Computed values

When the reaction Ru(tmm)(CO)3 → Ru(tmm)(CO)2* + CO (Ru(tmm)(CO)3 = tricarbonyl(trimethylenemethane)ruthenium) at a full inhibitor layer of butylphosphonic acid (bound by BuPO3H2 + OH* → PC4H10O3* + H2O; 5.4 per nm²) on amorphous Al2O3 with 7.2 OH per nm² (1.11 nm² cell, gas at 10 Pa) is calculated with transition-state theory on rev-vdW-DF2//r²SCAN+rVV10 (remark: not checked against measurements; a structure isn't fully relaxed; a surface atom is drawn up, over an unknown barrier; from a constrained structure, not a true saddle; one patch of a glass that a learned potential made; the reference layer relaxed to a lower form; the slab has a lower form; with estimated vibrations), the log10 of the rate constant of the reaction from the adsorbed state in s⁻¹ (250 °C) is -138.6.
We ran transition-state theory on ωB97M-V//r²SCAN+rVV10 on the reaction [C6H5N]H* + HfCl4 → [C6H5N]HfCl3* + HCl at a full inhibitor layer of aniline (bound by aniline → C6H6N* + H*; 1.4 per nm²), less one molecule per cell, on dehydrated amorphous SiO2 with 1.4 free OH groups per nm² and strained, exposed Si atoms (1.45 nm² periodic slab, gas held at 10 Pa) (remark: not checked against measurements; an unconfirmed saddle; one patch of a glass that a learned potential made; the slab has a lower form; with estimated vibrations) and found that its log10 of the rate constant of the reaction from the adsorbed state in s⁻¹ (250 °C) is -5.1.
We ran transition-state theory on rev-vdW-DF2//r²SCAN+rVV10 on the reaction [C5H7O2]* + MoOF4 → F* + [C5H7O2]MoOF3 at a full inhibitor layer of acetylacetone (enol) (bound by Hacac + NH2* → C5H7O2* + NH3; 3.4 per nm²), less one molecule per cell, on amorphous Si3N4, surface groups: 4.3 NH2/nm² + 4.3 NH/nm² (1.16 nm² periodic slab, gas held at 10 Pa) (remark: not checked against measurements; an unconfirmed saddle; its edge-sharing tetrahedra may be unusually reactive; one patch of a glass that a learned potential made; the slab has a lower form; with estimated vibrations) and found that its log10 of the rate constant of the reaction from the adsorbed state in s⁻¹ (400 °C) is -4.6.
We ran transition-state theory on HSE06-D3(BJ)//r²SCAN+rVV10 on the reaction iPrOH → OiPr* + H* (by O-H scission; iPrOH = isopropanol) on non-crystalline HfO2 with 6.7 surface OH groups per square nanometer (1.19 nm² periodic slab, gas held at 10 Pa) (remark: r2SCAN+rVV10 missed its lab check on sticking probabilities; one patch of a glass that a learned potential made; with estimated vibrations) and found that its log10 of the rate constant of the reaction from the adsorbed state in s⁻¹ (250 °C) is 8.0.